DFT results

Compound, Symmetry, System, Theory, Remark, Heat of formation [eV/atom], experiment
Ta₂V₀.₅Mg₀.₅O₆, P4₂/mnm, random mixed crystal, r2SCAN+U, -, -3.13, -
Gd₂Si₀.₃₇₅Ge₀.₆₂₅O₅, P2₁/c, random mixed crystal, DFT-r2SCAN, -, -3.27, -
MoNb₂S₆, C2/m, -, r2SCAN+rVV10, -, -1.05, -
ScₓAl₁₋ₓN (x = 0.969), Fm3̄m, random mixed crystal, DFT-r2SCAN, -, -2.14, -
TaTiAlC, P6₃/mmc, random mixed crystal, DFT-r2SCAN, -, -0.73, -
GdCu2, Imma, -, DFT-r2SCAN, -, -0.20, -
Ni₂UB₂C, I4/mmm, -, DFT-r2SCAN, -, -0.44, -
ZnBa₂B₆O₁₂, P1̄, -, DFT-r2SCAN, -, -2.72, -
Sr2CaN, Immm, -, r2SCAN+rVV10, -, -0.53, -
TiBrCl, Pmn21, -, r2SCAN+U+rVV10, -, -1.67, -
NiLaSi₂, Cmcm, -, DFT-r2SCAN, -, -0.83, -
GaP0.109As0.891, F-43m, random alloy, DFT-r2SCAN, -, -0.46, -
Cu2ZnSiS4, Pc, -, DFT-r2SCAN, -, -0.68, -
GeₓSn₁₋ₓSe (x = 0.5), Pnma, random mixed crystal, r2SCAN+rVV10, -, -0.34, -
BaBF₁₀P, P6̄2m, -, DFT-r2SCAN, -, -3.30, -
KTl2PaBr8, P2/m, -, r2SCAN+rVV10, -, -1.39, -
titanium sesquioxide, P1̄, -, r2SCAN+U, -, -3.13, "Ti2O3 (β, R-3c): formation enthalpy -1520.9 kJ/mol (298 K)"
(GaₓRh₁₋ₓ)₂Se₃ (x = 0.625), Cc, random mixed crystal, DFT-r2SCAN, "The cell didn't keep the structure that is given, since its atoms moved up to 0.9 Å from their sites, so its values are those of a distorted form", -0.42, -
GaSb₁₋ₓPₓ (x = 0.889), F4̄3m, random mixed crystal, r2SCAN+rVV10, -, -0.46, -
LaRhGe2, Cmcm, -, DFT-r2SCAN, -, -0.93, -
IrSiTe, P2₁/c, -, DFT-r2SCAN, -, -0.55, -
CaₓCe₁₋ₓRh₂ (x = 0.75), Fd3̄m, random mixed crystal, DFT-r2SCAN, -, -0.54, -
ordered Ge₀.₅Si₀.₅O₂, P3₁21, -, DFT-r2SCAN, -, -2.38, -
WCuO₃F₂, P2₁/m, -, DFT-r2SCAN, -, -2.13, -
Nb₅TiC₅, C2/m, -, DFT-r2SCAN, -, -0.72, -
Ir₁₋ₓAlₓ (x = 0.254), Fm3̄m, random mixed crystal, DFT-r2SCAN, -, -0.36, -
Mn3Ag0.25Cu0.75N, Pm-3m, random alloy, DFT-r2SCAN, -, -0.32, -
TaSeS, P3̄m1, -, r2SCAN+rVV10, -, -1.07, -
Sc5AsTe5, C2/m, -, r2SCAN+rVV10, -, -1.45, -
CrCu₂Ba₂F₁₂, P1̄, -, DFT-r2SCAN, -, -3.01, -
TaₓTi₁₋ₓB₂ (x = 0.5), P6/mmm, random mixed crystal, DFT-r2SCAN, -, -0.93, -
BiAg₂Te₃, P2₁/m, -, r2SCAN+rVV10, -, -0.03, -